r2SCAN run on 7 atomic planes of B1 TaN(111), N-terminated, between CsCl-type IrAl(110) electrodes, stack listed bottom to top, 8:12:8 surface unit cells, maximum strain 3.2%, twist between close-packed rows of successive crystals 7° then 7° (remark: an idealized interface; a layer is distorted or partly rebuilt) finished: interlayer distance between TaN and the upper IrAl = 2.93 angstrom, shortest interfacial N-Al distance, TaN to top IrAl = 2.80 angstrom, shortest interfacial N-Ir distance, TaN to top IrAl = 3.37 angstrom